Computed values

compound & theory & remark & standard deviation over sites of the lowest single-hop barrier (charge -2, the spare oxide ion moves on) [eV] \\
\hline
O at an interstitial site in amorphous InGaZnO4 formed by cooling at 3 K/ps & HSE06 (relaxed in HSE06) & a learned potential made the glass; not checked against measurements; it may sooner change its charge at some sites; a lower hop is often missed & 0.35 \\